Calculated properties

O9Sr4V2 (P-3c1, #165), conduction electrons by HSE06+SOC (remark: The electrons are so heavy that they may hop rather than move in bands, which the calculation assumes) => 300 K Seebeck coefficient when doped to 1e+18 carriers per cubic centimeter -776 uV/K, 300 K Seebeck coefficient when doped to 1e+19 carriers per cubic centimeter -578 uV/K, 300 K Seebeck coefficient when doped to 1e+20 carriers per cubic centimeter -379 uV/K, 300 K Seebeck coefficient when doped to 1e+21 carriers per cubic centimeter -179 uV/K